Simulation summary

According to r2SCAN on r2SCAN+rVV10 geometries, a surface Zn atom (bonded to 3 O, and to Cl of the adsorbate; 0.1 Å below the adsorbate-free surface's top heavy atom; one of 2 alike) beside intact adsorbed HfCl4 on bare wurtzite ZnO(10-10) (coverage 0.75 per nm²) has a Bader effective charge of zinc in the ground state of 1.25 e and an atoms-in-molecules (AIM) charge on Zn with the core vacancy present and its charge counted of 1.82 e.

At the r²SCAN level, zinc diffusion via vacancies in MoP [P6̄m2] (substituting for Mo, as a complex with a vacant Mo site) (remark: a structure wasn't relaxed in its final electronic state) shows a Bader charge on Zn at the saddle point of 0.70 e, a magnetic moment of Zn at the transition state of 0 μ_B, a defect relaxation volume in the saddle-point configuration of 8.0 Å³, a nearest zinc-phosphorus distance at the transition state of 2.45 Å and a nearest zinc-molybdenum distance at the transition state of 2.99 Å.

At the r²SCAN level, Zn migration by the interstitial mechanism in IrO2 [P42/mnm] (remark: a structure wasn't relaxed in its final electronic state) shows a Bader charge on Zn at the saddle point of 1.29 e, a magnetic moment of Zn at the transition state of 0 μ_B, a defect relaxation volume in the saddle-point configuration of 11.0 Å³, a nearest zinc-oxygen distance at the transition state of 1.88 Å and a nearest zinc-iridium distance at the transition state of 2.41 Å.

At the r2SCAN on r2SCAN+rVV10 geometries level, a Zn atom (in C2H5Zn; bonded to C, and to Si of the surface) of the adsorbed product of the step Si-H* + ZnEt2 → Si-ZnEt* + C2H6 on H-terminated Si₀.₅Ge₀.₅(100)-(2×1) (one H per dimer atom) (adsorption density 0.82 nm⁻²) (remark: one random arrangement of the alloy; the product may have lower forms) shows a Bader effective charge of zinc in the ground state of 0.49 e, an atoms-in-molecules (AIM) charge on Zn with the core vacancy present and its charge counted of 0.80 e and a Bader electron gain ΔN of the adsorbate in response to core ionization (overestimates the transferred charge) of 0.55.

At the r2SCAN on r2SCAN+rVV10 geometries level, a surface Zn atom (bonded to 3 S, and to N of the adsorbate; 0.2 Å below the adsorbate-free surface's top heavy atom) beside intact adsorbed pyridine on bare zinc-blende ZnS(110) (adsorption density 0.82 nm⁻²) shows a Bader effective charge of zinc in the ground state of 1.00 e and an atoms-in-molecules (AIM) charge on Zn with the core vacancy present and its charge counted of 1.50 e.

According to r²SCAN, zinc diffusion via vacancies in NiSi₂ [Fm3̄m] (substituting for Si, as a complex with a vacant Si site) has a Bader charge on Zn at the saddle point of 0.38 e, a magnetic moment of Zn at the transition state of 0 μ_B, a defect relaxation volume in the saddle-point configuration of -7.1 Å³, a nearest zinc-nickel distance at the transition state of 2.42 Å and a nearest zinc-silicon distance at the transition state of 2.62 Å.

At the r²SCAN level, a substitutional lithium impurity at the zinc site adjacent to a substitutional lithium impurity at the zinc site in ZnSe (charge state 0) shows a Bader charge on a single Zn atom at 5.0 Å from the defect centre of 0.80 e, a Bader charge on a single Zn atom at 5.1 Å from the defect centre of 0.80 e, an average Bader charge of 2 Zn atoms 5.2 Å from the defect center of 0.80 e, a Bader charge on a single Zn atom at 5.9 Å from the defect centre of 0.80 e and a Bader charge on a single Zn atom at 6.5 Å from the defect centre of 0.76 e.

At the r²SCAN level, interstitial Zn in amorphous W₂C (starting positions at the largest voids, after relaxation, mean over sites) (remark: a learned potential made the glass) shows a QTAIM charge of Zn at the saddle point of the hop with the smallest migration barrier of 0.15 e, a Bader volume of Zn at the saddle point of the lowest-barrier hop of 11.7 Å³, a magnetic moment on Zn at the transition state for the lowest-energy-barrier hop of 0 μ_B and a Zn nearest-neighbor distance in the transition state of the easiest hop of 2.13 Å.